Calculated properties

With HISS, we obtain for a 2D sheet of triclinic CuS2C2O6F6 (P-1) (2L) a reciprocal of the direction-averaged inverse hole effective mass of 1.902 m0 and a maximum atom-resolved spin moment of 0.851 Bohr magnetons. Calculations on neutral nitrogen at an interstitial site in hexagonal Mo4AlGeC2 (P-6m2) (32-atom supercell) with PBEsol yield a DOS within ~0.4 eV of EF of 0.553 states/eV per atom. With r2SCAN, we obtain for Nb substituting for Ti in TiCu2Al (Fm-3m) (1 in 8) a lattice parameter a of 5.992 Å, an average distance from the impurity site to the 8 nearest atoms of 2.642 Å and a change in cell volume per atom of 0.543 %. Calculations on a neutral Te vacancy (next to 2 Cd and 2 Hg) in Cd2HgSeTe2 (Cm) (36-atom cell) with DD-r2SCANH yield a theoretical max. energy gap near EF of 1.586 eV and a theoretical energy of the lowest unoccupied state relative to the highest occupied state of 1.586 eV. Calculations on the (11-20) surface of Hg2ZnTe3 (P3m1) (4.5 Å film) with r2SCAN yield a surface formation energy of 0.14 J/m^2. With HSE06+D3(BJ), we obtain for a bismuth substitutional on selenium (site 3 of 6) in monoclinic NbWMoSe6 (Cm) (substitution level 1/18) (remark: doubtful: it includes the strain energy of another functional's geometry) a ΔE_sub of 2.16 eV. With BEEF-vdW, we obtain for Ta substituting for Nb (12-fold site) in Nb5As4 (I4/m) (1 in 15) a ΔE_sub of 0.10 eV. Calculations on the orthorhombic TaAlB (100) surface (Cmcm) (slab thickness = 8.2 Å) with r2SCAN yield a DOS within ~0.2 eV of EF of 0.632 states/eV per atom. With r2SCAN+rVV10, we obtain for a rhenium substitutional on indium in delafossite copper indium oxide (substitution level 1/7) a ΔE_sub of 2.75 eV. With r2SCAN, we obtain for a sheet of ZrSnTe4 a lattice parameter a of 3.991 Å, a b-axis lattice constant of 7.276 Å, an average distance from each atom to its closest neighbor of 2.922 Å, a height difference Δz between the highest and lowest atoms of 3.535 Å and a mean bond length at the Te site for 3-fold coordination of 2.946 Å. With r2SCAN, we obtain for Ga substituting for Zn (next to 1 Se and 3 Te) in HgZn3SeTe3 (Amm2) (1 in 12) a ΔE_sub of 1.06 eV. With BEEF-vdW, we obtain for a neutral Ga vacancy (site 1 of 2) in MgGa3 (I4/mmm) (36-atom cell) a DOS within ~0.4 eV of EF of 0.383 states/eV per atom.